Computed values

Crystal  Symmetry  Case  Functional  Remark  Result
Ca<sub>6</sub>Pt<sub>2</sub>N  C2/m  -  r2SCAN meta-GGA  -  volume 25.5 Å^3/atom
Ge<sub>2</sub>Sb<sub>2</sub>Se<sub>5</sub>  P2<sub>1</sub>/m  -  r²SCAN+rVV10  -  theoretical density 5.71 g cm⁻³; ΔE vs. competing phases 37 meV atom⁻¹; cohesive energy of the solid 3.26 eV per atom
TlSeS2  P1  -  vdW-DF3-opt2  -  theoretical density 5.18 g cm⁻³; ΔE vs. competing phases 61 meV atom⁻¹
(110) Nb<sub>6</sub>RhAu surface  Pm-3  -  GGA-PBEsol  -  surface formation energy 2.82 J/m2
Y2SiTe  R-3m  (10-14) surface  r2SCAN meta-GGA  -  r2SCAN energy change on adsorption of H<sub>2</sub> without dissociation -0.18 eV
ordered ScMg<sub>1.5</sub>Hg<sub>1.5</sub>  R3m  -  r2SCAN meta-GGA  -  theoretical density 7.65 g cm⁻³; ΔE vs. competing phases 13 meV atom⁻¹; cohesive energy of the solid 2.19 eV per atom; electronic DOS g(E<sub>F</sub>) 0.34 per eV per atom
NdCoGaH  P4/nmm  (103) surface  r2SCAN meta-GGA  -  surface formation energy 1.24 J/m2
ScPdSn  P-62c  -  r²SCAN+rVV10  -  degree of elongation of the equilibrium particle shape 1; flatness of the crystal's equilibrium form 1.15; weighted surface energy γ̄ (Wulff shape) 1.39 J/m2; ΔE<sub>f</sub> (5 nm particle) -0.694 eV per atom; Wulff shape sphericity Ψ 0.95
post-spinel NaV<sub>2</sub>O<sub>4</sub>  -  -  r2SCAN meta-GGA  -  maximum local magnetic moment 1.23 μ_B; magnetisation μ<sub>0M</sub> 0.50 T; unsigned degree of spin polarisation at E<sub>F</sub> 100 %; energy by which FM order is favored over the best competing order 20 meV per magnetic atom
Fe<sub>4</sub>Ni  Fmmm  -  r²SCAN+rVV10  39% if the elements aren't told apart  area fraction of the dominant facet family in the Wulff shape 23 %
(001) Ag<sub>5</sub>SiO<sub>4</sub> surface  Pnnm  -  r2SCAN meta-GGA  perhaps lowered by a distortion  surface formation energy 0.63 J/m2
Rb3AuSn4  Pmmn  -  r²SCAN+rVV10  -  E<sub>f</sub> -0.38 eV per atom